Simulation summary

## Ti3SiC (space group Cmcm)
r2SCAN results
electrons per atom (filled shells, Ti 3d): 2.9
band centre from the Fermi level (filled shells, Ti 3d): -2.01 eV
electrons per atom (filled shells, Si 3p): 3.2
band centre from the Fermi level (filled shells, Si 3p): -2.99 eV
electrons per atom (filled shells, C 2p): 3.4
band centre from the Fermi level (filled shells, C 2p): -3.43 eV

## K₂PdU₃O₁₂ (space group #166)
r2SCAN results
energy above hull: 79 meV/atom
cohesive energy: 5.72 eV/atom
density: 5.69 g/cm³
formation energy with spin-orbit coupling: -2.643 eV/atom

## LiTlFe₂Cl₈ (space group #12)
r2SCAN+U+rVV10 results
hole mass (at 14° from c): 2.4 m_e
hole mass (along b): 6.4 m_e
hole mass (at 14° from the normal to the bc plane): 7.9 m_e

## Cs2HgCdCl6 (space group Fm-3m)
HSE06 results
computed least direct gap: 1.74 eV
computed band gap with spin-orbit coupling: 1.71 eV
computed least direct gap with spin-orbit coupling: 1.71 eV

## Pd₂RhSb (space group #216)
r2SCAN results
nearest neighbours (Pd–Pd): 2.74 Å
nearest neighbours (Pd–Rh): 2.74 Å
nearest neighbours (Pd–Sb): 2.74 Å

## Mg₄TaRh₅ (space group #123)
r2SCAN results
plasma frequency: 3.88 eV
rms Fermi velocity: 4.94 ×10⁵ m/s
resistivity times mean free path: 17.4 ×10⁻¹⁶ Ω m²
lowest plasma frequency: 3.33 eV
highest plasma frequency: 4.12 eV
resistivity times mean free path along best axis: 15.5 ×10⁻¹⁶ Ω m²

## YAuGa (space group C2/m)
r2SCAN results
wavelength (dip in reflectance): 400 nm
reflectance (dip in reflectance): 38 %

## LaO(NO₃) (lanthanum oxynitrate) (space group #54)
HSE06 results
computed band gap: 4.61 eV

## ThCr2Si2-type TlCo₂S₂
r2SCAN results
formation energy: -0.38 eV/atom

## La₃Ir₂In₃ (space group #189)
r2SCAN results
formation energy: -0.68 eV/atom

## ordered Cs₀.₅K₀.₅LiTe (space group #99)
r2SCAN+rVV10 results
mean electron effective mass: 0.30 m_e

## HfIrCu (space group #63)
r2SCAN results
mean Bader basin volume (Hf): 13.1 Å³
mean Bader basin volume (Ir): 22.3 Å³
mean Bader basin volume (Cu): 12.8 Å³

## AgGaO₂ (silver gallium oxide) (space group #160)
r2SCAN results
nearest neighbours (Ga–O): 1.97 Å
nearest neighbours (Ag–O): 2.16 Å

## GdAg₃Te₃ (space group #148)
r2SCAN+rVV10 results
volume: 27.3 Å³/atom

## LaY₂Zn₄Si₄ (space group #71)
r2SCAN results
field gradient Vzz (La): 1.76 ×10²¹ V/m²
field gradient's asymmetry (La): 0.73
quadrupole coupling size (La): 8.79 MHz
highest NQR line (La): 1.78 MHz
field gradient Vzz (Y): -2.29 ×10²¹ V/m²
field gradient's asymmetry (Y): 0.32

## TlPtF₆ (space group #148)
r2SCAN results
energy above hull: 9 meV/atom
cohesive energy: 3.34 eV/atom
density: 6.65 g/cm³
formation energy with spin-orbit coupling: -1.707 eV/atom

## Li₂Ba₄Cd₃P₆ (space group #63)
HSE06 results
computed least direct gap: 1.13 eV
computed band gap with spin-orbit coupling: 1.08 eV

## Ni₃Cu (space group #187)
r2SCAN results
elastic constant (C11): 329 GPa
elastic constant (C12): 158 GPa
elastic constant (C13): 112 GPa
elastic constant (C33): 354 GPa
elastic constant (C44): 58.9 GPa

## YCr(PO₄)₂ (space group #164)
r2SCAN+U shifted to the HSE06 gap results
onset of direct absorption at 1 per μm: 5.57 eV
computed onset above band gap: 0.38 eV
onset of direct absorption at 10 per μm: 5.91 eV
direct absorption at 589 nm: 0.00 per μm
efficiency of an ideal solar cell 0.5 μm thick by direct absorption: 0.0 %

## HfCo₆Ge₆ (space group #191)
r2SCAN results
shear modulus: 110 GPa
Young's modulus: 277 GPa
Poisson ratio: 0.26
density: 9.64 g/cm³
hydrostatic bulk modulus: 189 GPa
universal anisotropy index: 0.18

## Ca₂Rh₅AlB₂ (space group #127)
r2SCAN results
field gradient Vzz (Ca): 5.35 ×10²¹ V/m²
field gradient's asymmetry (Ca): 0.35
quadrupole coupling size (Ca): 5.28 MHz
highest NQR line (Ca): 1.12 MHz
field gradient Vzz (Al): 1.34 ×10²¹ V/m²
field gradient's asymmetry (Al): 0.00

## CaRhIrP2 (space group P3221)
r2SCAN results
field gradient Vzz (P): -3.41 ×10²¹ V/m²
field gradient's asymmetry (P): 0.45

## CdC₆O₄Cl₂·3H₂O (space group #15)
r2SCAN+rVV10 results
mean Bader basin volume (Cd): 15.1 Å³
mean Bader basin volume (H): 1.9 Å³
mean Bader basin volume (C): 7.6 Å³
mean Bader basin volume (O): 16.3 Å³
mean Bader basin volume (Cl): 26.6 Å³

## La₂Cu₇Zn₂Al (space group #10)
r2SCAN results
resistivity times mean free path along worst axis: 19.6 ×10⁻¹⁶ Ω m²

## InAlVCl₆ (space group #163)
r2SCAN+U+rVV10 shifted to the HSE06 gap results
refractive index at 589 nm (across c): 1.89
refractive index at 589 nm (along c): 1.91

## CaLa4P5 (space group Immm)
r2SCAN+rVV10 results
states at the Fermi level per eV per atom of its element (Ca 3d): 0.20
states at the Fermi level per eV per atom of its element (La 5d): 0.17
states at the Fermi level per eV per atom of its element (La 4f): 0.13
states at the Fermi level per eV per atom of its element (P 3p): 1.00

## NpSnF6 (space group Fm-3m)
r2SCAN shifted to the HSE06 gap results
refractive index at long wavelengths: 1.55
electronic permittivity: 2.39
refractive index at 589 nm: 1.58
Abbe number: 22
onset of direct absorption at 1 per μm: 4.45 eV
computed onset above band gap: 0.70 eV

## C4H5N3O5 (space group P-1)
r2SCAN+rVV10 results
mean Bader basin volume (C): 7.1 Å³
mean Bader basin volume (H): 2.4 Å³
mean Bader basin volume (O): 16.3 Å³
mean Bader basin volume (N): 11.3 Å³

## C₁₇H₁₉NO₂S (space group #9)
r2SCAN+rVV10 results
quadrupole coupling size (S): 29.7 MHz
highest NQR line (S): 16.4 MHz

## Y₂Ir₃Al₉ (space group #63)
r2SCAN results
plasma frequency: 3.40 eV
rms Fermi velocity: 4.93 ×10⁵ m/s
resistivity times mean free path: 22.2 ×10⁻¹⁶ Ω m²
lowest plasma frequency: 2.42 eV
highest plasma frequency: 3.92 eV
resistivity times mean free path along best axis: 17.1 ×10⁻¹⁶ Ω m²

## Rb₃Ca₂CuCl₉ (space group #12)
r2SCAN+rVV10 results
energy above hull: 39 meV/atom
cohesive energy: 3.73 eV/atom
density: 2.90 g/cm³

## MgCr2Sb2(PO4)4 (space group P-1)
r2SCAN+U results
bulk modulus: 58 GPa